Compound	Symmetry	Method	Result
Sr-Ag-Sn compound SrAgSn2	Cmcm, orthorhombic	r2SCAN meta-GGA	Im ε_inter at ħω = 3 eV 14; Im ε_inter at ħω = 5 eV 4.8
BaIn2O4 (barium indium oxide)	Pnma, orthorhombic	r2SCAN meta-GGA	elastic stiffness C44 59.1 GPa; elastic stiffness C55 67.0 GPa; elastic stiffness C66 56.6 GPa